Calculated properties

gamma′-trinickel aluminide(111) surface, 8.1 Å slab by SevenNet-l3i5 (machine-learned potential) => surface energy 2.0 J/m2
omega-phase titanium(11-20) surface, 4.6 Å slab by r²SCAN (remark: doubtful: it includes the strain energy of another functional's geometry) => surface energy 2.2 J/m2; vs lab value: Ti (phase not stated): mean surface energy = 1.69 J/m² (at the melting point)
Y2O3 [R-3c], (0001) surface, 7.6 Å film by r2SCAN+rVV10 => surface energy 1.7 J/m2; vs lab value: Y2O3 (cubic, Ia-3): mean surface energy = 1.66 J/m² (surface enthalpy)
Zn2MgSe3(010) surface [Imm2, No. 44], 12.2 Å slab by GGA-PBE (remark: doubtful: it includes the strain energy of another functional's geometry) => surface energy 0.4 J/m2
SnGe2SeTe2 [P3m1], (11-20) surface, 8.4 Å film by GGA-PBEsol => surface energy 0.3 J/m2
ordered CsBr0.5Cl0.5(11-20) surface [R-3m, No. 166], 7.5 Å slab by MACE-MPA-0 (machine-learned potential) => surface energy 0.3 J/m2
TiCuAl2 [Imm2], (100) surface, 6.8 Å film by EAM (force field) => surface energy 1.4 J/m2
HfTa2Ge6 [C222], (001) surface, 20.5 Å film by SevenNet-l3i5 (machine-learned potential) => surface energy 1.5 J/m2
Pd2TeSe3 [P21], (100) surface, 6.1 Å film by GGA-PBE => surface energy 0.2 J/m2
LiMgP(10-10) surface [P-62m, No. 189], 17.0 Å slab by GGA-PBE => surface energy 0.9 J/m2
rubidium manganese tribromide(10-10) surface [P63/mmc, No. 194], 19.8 Å slab by GGA-PBE => surface energy 0.1 J/m2
GaAl2InAs3Sb(010) surface [Cm, No. 8], 6.2 Å slab by GGA-PBEsol => surface energy 0.7 J/m2
ordered Cd0.5Zn0.5Se(11-20) surface [P3m1, No. 156], 8.3 Å slab by GGA-PBEsol => surface energy 0.3 J/m2
AlInPSb(11-20) surface [R3m, No. 160], 4.3 Å slab by GGA-PBE (remark: doubtful: it includes the strain energy of another functional's geometry) => surface energy 0.4 J/m2
Ba3ZnP2S [P4/mmm], (110) surface, 6.6 Å film by GGA-PBEsol (remark: doubtful: it includes the strain energy of another functional's geometry) => surface energy 0.4 J/m2
zinc silicon nitride(11-20) surface [R3m, No. 160], 9.1 Å slab by PW91 (remark: doubtful: it includes the strain energy of another functional's geometry) => surface energy 1.0 J/m2